DFT results

When the reaction Ru(acac)2(CO)2* → Ru(acac)2(CO)* + CO* on Ru(0001) precovered with 1.9 acac per nm² (1.59 nm² cell, acac: acetylacetonate) is calculated with rev-vdW-DF2 (remark: the saddle has no imaginary mode on a rigid slab), the Ru–C distance in the transition state, breaking bond is 3.21 Å, the net Bader charge of the adsorbate at the transition state is -1.28 e and the change in forward activation energy on including zero-point energy is 0.00 eV.